We ran RPBE//rev-vdW-DF2 on N(CH3)2 adsorbed on Si-terminated ZrSi2(021) (axes c < a < b) (remark: the same calculation in rev-vdW-DF2 missed its lab check) and found that its formation energy (gas-phase references: CH4, NH3, H2) is 1.70 eV. We ran r2SCAN+rVV10//rev-vdW-DF2 on the reaction cyclo[CCH2CHCHCHCHCHCH]* → CH2CCHCHCHCHCHCH* on Al-terminated θ-CuAl2(001) (remark: the same calculation in rev-vdW-DF2 missed its lab check) and found that its reaction barrier measured from the adsorbed reactant is 0.99 eV. We ran r2SCAN+rVV10 on hydroxylated monoclinic HfO2(-111), with 2.3 terminal OH and 2.3 bridging OH per nm², after replacing 4.6 OH per nm² by Cl (1.31 nm² cell) (remark: from a provisional projection) and found that its pre-modification mean ICOHP of the back bonds to O that survive, at surface Hf that becomes bonded to 1 added Cl is -4.22 eV and its bond-averaged ICOHP for intact back bonds from surface Hf with 1 added Cl to neighboring O, after modification is -4.40 eV. When the band of the bend of OH bonded to two Al (the highest in wavenumber of 3 such; 4 modes per cell) at the reacting site before the step O-H* + O-HfCl3* → (O)2HfCl2* + HCl (earlier: HfCl4 binds at O-H and loses Cl as HCl) on hydroxylated α-Al2O3(0001), with 15.3 bridging OH per nm² (1.4 nm² cell) is calculated with r2SCAN+rVV10 (remark: such values missed their lab check in r2SCAN+rVV10), the harmonic vibrational frequency of the band's lowest mode is 918 cm^-1, the ν̃_harm of the band's highest-wavenumber component is 981 cm^-1, the harmonic vibrational wavenumber for light polarised along the surface normal is 941 cm^-1 and the harmonic vibrational frequency (E ∥ surface) is 947 cm^-1.